Simulation summary

According to HSE06 hybrid DFT, GeMo₂O₆ [P4₂/mnm, no. 136] has a calculated least direct gap of 1.00 eV.